Computed values

In the lab, Br (orthorhombic, Cmce) shows a cohesive energy of 1.22 eV per atom.
Task: estimate the AFQMC result for Br (space group R$\bar{3}$m).
Answer: cohesion energy 1.322 eV per atom

Q: What does AFQMC give for AgCNO (space group Cmcm)?
A: The cohesion energy is 4.047 eV per atom.

Task: estimate the AFQMC result for FH$_{2}$MgRb (space group P4/mmm).
Answer: cohesion energy 3.004 eV per atom

Task: estimate the AFQMC result for AgLi$_{2}$PS$_{4}$ (space group I$\bar{4}$2m).
Answer: cohesion energy 3.545 eV per atom

As measured, Ga2S3 (Cc) has a cohesive energy of 3.92 eV per atom (heats of formation).
Task: estimate the AFQMC result for Ga$_{2}$S$_{3}$ (space group Imm2).
Answer: cohesion energy 3.833 eV per atom

Task: estimate the AFQMC result for Ca$_{3}$N$_{2}$ (space group P$\bar{3}$m1).
Answer: cohesion energy 3.763 eV per atom

Q: What does AFQMC give for KNaS$_{2}$Zn (space group P3m1)?
A: The cohesion energy is 2.664 eV per atom.

Task: estimate the AFQMC result for F$_{2}$HNa$_{3}$ (space group Immm).
Answer: cohesion energy 3.315 eV per atom

Q: What does AFQMC give for BMg$_{3}$N$_{3}$ (space group P4/mmm) (started as P4/mmm)?
A: The cohesion energy is 4.567 eV per atom.

Experiment gives ZnS (F-43m) a cohesive energy of 3.17 eV per atom (β, 298 K).
Q: What does AFQMC give for zinc-blende ZnS (space group F-43m)?
A: The cohesion energy is 3.209 eV per atom.

Task: estimate the AFQMC result for AlSiTe (space group C2/m).
Answer: cohesion energy 3.919 eV per atom

Task: estimate the AFQMC result for PbSSe (space group Pmn2$_{1}$).
Answer: cohesion energy 3.279 eV per atom

Q: What does AFQMC give for ClF$_{3}$H$_{2}$Na$_{2}$ (space group Pm)?
A: The cohesion energy is 3.452 eV per atom.

In the lab, BaO (Fm-3m) shows a cohesive energy of 233.3 kcal/mol (experimental atomization energy per formula unit).
Q: What does AFQMC give for NiAs-type BaO?
A: The cohesion energy is 5.072 eV per atom.

Experimentally, GaAs (F-43m) has a cohesive energy of 3.26 eV per atom (bulk 3D crystal).
Q: What does AFQMC give for zinc-blende GaAs (space group F-43m)?
A: The cohesion energy is 3.389 eV per atom.

Task: estimate the AFQMC result for AgLi$_{2}$PS$_{3}$Se (space group Cm).
Answer: cohesion energy 3.447 eV per atom

Task: estimate the AFQMC result for LiKSO4 (space group I-4).
Answer: cohesion energy 4.387 eV per atom

Task: estimate the AFQMC result for AlGa$_{3}$O$_{4}$ (space group P1).
Answer: cohesion energy 4.928 eV per atom

Q: What does AFQMC give for Al$_{3}$As$_{4}$In (space group Amm2)?
A: The cohesion energy is 3.683 eV per atom.

Q: What does AFQMC give for AlCa$_{2}$O$_{6}$Sb (space group C2/m)?
A: The cohesion energy is 5.445 eV per atom.

Task: estimate the AFQMC result for CaS$_{6}$Sr (space group P$\bar{4}$).
Answer: cohesion energy 3.879 eV per atom

Q: What does AFQMC give for Li$_{5}$OP (space group P4/mmm)?
A: The cohesion energy is 3.216 eV per atom.

Q: What does AFQMC give for MgO$_{2}$Zn (space group R$\bar{3}$m)?
A: The cohesion energy is 4.454 eV per atom.

Task: estimate the AFQMC result for AlTe (space group C2/m).
Answer: cohesion energy 3.477 eV per atom

Q: What does AFQMC give for HInRbSb (space group P3m1)?
A: The cohesion energy is 2.514 eV per atom.

Q: What does AFQMC give for ZnH4O2Br2 (space group C2/m)?
A: The cohesion energy is 3.178 eV per atom.

Task: estimate the AFQMC result for AsB$_{4}$PSb$_{2}$ (space group Pmm2).
Answer: cohesion energy 4.443 eV per atom

Task: estimate the AFQMC result for BaFS (space group C2/m).
Answer: cohesion energy 4.865 eV per atom

Q: What does AFQMC give for Br$_{2}$Li$_{4}$O (space group I4/mmm)?
A: The cohesion energy is 3.616 eV per atom.

Measurements on S2Si (Ibam) find a cohesive energy of 4.21 eV per atom (heats of formation).
Task: estimate the AFQMC result for S$_{2}$Si (space group Pnnm).
Answer: cohesion energy 4.016 eV per atom

Task: estimate the AFQMC result for As$_{2}$Ba$_{2}$Sr (space group P$\bar{3}$m1).
Answer: cohesion energy 3.429 eV per atom

Task: estimate the AFQMC result for 3R-AgGaO$_{2}$.
Answer: cohesion energy 4.255 eV per atom